Calculated properties

r²SCAN gives Ca2ZnZrS5 (Cmc21) a quadrupole coupling size (Zr) of 15.2 MHz and a highest NQR line (Zr) of 4.40 MHz.

r2SCAN+U gives TlNpSbO₆ (Imma) an electrons per atom (filled shells, Np 5f) of 3.5, a band centre from the valence band top (filled shells, Np 5f) of -1.50 eV, an electrons per atom (filled shells, Sb 5s) of 0.7, a band centre from the valence band top (filled shells, Sb 5s) of -7.99 eV, an electrons per atom (filled shells, Sb 5p) of 1.0 and a band centre from the valence band top (filled shells, Sb 5p) of -4.60 eV.

r2SCAN shifted to the HSE06 gap predicts that Sr₂IO₅ (C2) has a refractive index at 589 nm (along c) of 0.19, a refractive index at 589 nm (along b) of 1.71 and a refractive index at 589 nm (perpendicular to the bc plane) of 1.83.

r²SCAN gives V₂IrGe (P2₁/m) a field gradient Vzz (Ge) of 3.33 ×10²¹ V/m², a field gradient's asymmetry (Ge) of 0.27, a quadrupole coupling size (Ge) of 15.8 MHz and a highest NQR line (Ge) of 2.61 MHz.

r2SCAN+U predicts that K₃UF₇ (I4₁/a) has an electrons per atom (filled shells, K 3p) of 6.0, a band centre from the valence band top (filled shells, K 3p) of -12.91 eV, an electrons per atom (filled shells, U 6d) of 1.2, a band centre from the valence band top (filled shells, U 6d) of -5.42 eV, an electrons per atom (filled shells, U 5f) of 2.6 and a band centre from the valence band top (filled shells, U 5f) of -1.10 eV.

HSE gives RbVCl₃ (P6₃/mmc) a sizes of the largest moments within atomic spheres (V) of 2.43 μB. As measured, it has an ordered moment of 2.3 μB (for V, extrapolated to 0 K).

r²SCAN gives Y₂Mg₆Zr (P6/mmm) a reflectance (450 nm) of 56 %, a reflectance (550 nm) of 64 %, a reflectance (633 nm) of 64 % and a reflectance (650 nm) of 64 %.

r²SCAN gives Mg2PdAg (P4/mmm) an energy of formation of -0.45 eV/atom.

r²SCAN predicts that Rb2ZnH4 (Pnma) has a mean Bader basin volume (Rb) of 28.7 Å³, a mean Bader basin volume (Zn) of 16.9 Å³ and a mean Bader basin volume (H) of 13.6 Å³.

r²SCAN predicts that Zn(AsF₆)F (Imma) has a quadrupole coupling size (As) of 68.4 MHz and a highest NQR line (As) of 34.2 MHz.

r2SCAN+U shifted to the HSE06 gap predicts that BaSr₂CoF₈ (P2/m) has a refractive index at 589 nm (at 35° from a) of 1.51, a refractive index at 589 nm (along b) of 1.52 and a refractive index at 589 nm (at 41° from c) of 1.52.

r²SCAN predicts that ScMgHf (P4/nmm) has an absorption of a small sphere in water (400 to 700 nm) of 19 μm²/μm³ and an absorption of a small sphere in water (700 to 1350 nm) of 4.6 μm²/μm³.

r²SCAN gives Ca₂Zn₇In (P4̄m2) a quadrupole coupling size (In) of 95.0 MHz and a highest NQR line (In) of 15.8 MHz.

r²SCAN predicts that SrCa5Mg3 (P63/mcm) has a permittivity at 633 nm (ε1) of -7.6 and a permittivity at 633 nm (ε2) of 3.7.

r²SCAN predicts that YbF2 (P42/mnm) has a wavelength (dip in reflectance) of 460 nm and a reflectance (dip in reflectance) of 7 %.

r²SCAN gives CeZnIn (P63/mmc) a net moment of 0.00 μB/atom.

r2SCAN+rVV10 gives Fr₂NaInBr₆ (Fm3̄m) a nearest neighbours (In–Br) of 2.68 Å, a nearest neighbours (Na–Br) of 2.87 Å and a nearest neighbours (Fr–Br) of 3.93 Å.

r²SCAN predicts that Y5Ir4Zn (P4/mmm) has a reflectance (450 nm) of 34 %, a reflectance (550 nm) of 50 %, a reflectance (633 nm) of 65 % and a reflectance (650 nm) of 67 %.

r2SCAN+rVV10 predicts that Ag(C₄H₄N₂)(NO₂) (C2/c) has an energy above hull of 469 meV/atom, a cohesive energy of 4.56 eV/atom and a density of 2.72 g/cm³.

r²SCAN predicts that Mn₆NiRh₅ (Immm) has a mean Bader charge (Mn) of 0.78 e, a mean Bader charge (Ni) of -0.38 e and a mean Bader charge (Rh) of -0.86 e.

r²SCAN gives Ag₄In₅Ga₂ (P1̄) an energy of formation of 0.02 eV/atom.

r²SCAN gives TiNb2B4 (Immm) an electrons per atom (filled shells, Ti 3d) of 2.8, a band centre from the Fermi level (filled shells, Ti 3d) of -3.09 eV, an electrons per atom (filled shells, Nb 4d) of 4.1, a band centre from the Fermi level (filled shells, Nb 4d) of -3.20 eV, an electrons per atom (filled shells, B 2p) of 2.5 and a band centre from the Fermi level (filled shells, B 2p) of -4.83 eV.

r²SCAN gives Pt2NiGa (I4/mmm) a bulk modulus of 217 GPa.

r2SCAN+U predicts that RbBaUBr6 (P-31c) has an energy above hull of 54 meV/atom and a density of 3.94 g/cm³.